Computed values

1. gas-phase reaction SbH2(OEt) → SbH3 + MeCHO: CCSD(T)//PBE0-D3(BJ) (remark: not checked against measurements) activation enthalpy at 298 K (one step) 229.4 kJ/mol